First-principles data

PBEsol (partly with r2SCAN force constants) + T-matrix and Boltzmann transport run on zincblende InP (F-43m), substitutional antimony on the indium site, 1 × 10²⁰ cm⁻³ defects in the +1 charge state, 1 unpaired electron each, at 300 K in the relaxation time approximation, excluding scattering by free carriers (remark: the same calculation in r2SCAN missed its lab check on dopants that give free carriers; the defect's scattering is probably a little low; leaves out scattering by the defect's spin or reorientation; from a small supercell, whose images affect the defect strongly) finished: phonon frequency at 50% cumulative lattice thermal conductivity = 1.2 THz, phonon MFP Λ at κ_cum/κL = 50% = 200 nm
dielectric-dependent range-separated hybrid r2SCAN run on complex of two neighboring same-plane Se vacancies in a suspended monolayer of puckered SnSe (remark: one charge is never the lowest in HSE06 (negative U); an unsure charge correction; such values missed their lab check) finished: trap level Et − Ev (-1/-2) = 1.37 eV, trap depth Ec − Et (-1/-2) = 0.82 eV, ε(-1/-2) vs. vacuum = -3.71 eV
HSE06 run on C (Fd-3m), fluorine on a lattice site, μ_tot(q = +1) = 0 μB, μ_tot(q = 0) = 1 μB finished: trap level Et − Ev (+1/0) = 1.24 eV, trap depth Ec − Et (+1/0) = 4.06 eV
DD-PBE0 run on F interstitial in amorphous In-Ga-Zn-O (In:Ga:Zn = 1:1:4), at a site where it rests at charge -1 as a fluoride ion, with F bonded to Zn at 2.24 Å, In at 2.28 Å, In at 2.32 Å, In at 2.59 Å, Fermi level at the conduction band minimum, against ½F2 (remark: a learned potential made the glass; not checked against measurements; one site in one model) finished: charged-state formation energy (q = -1) = -3.46 eV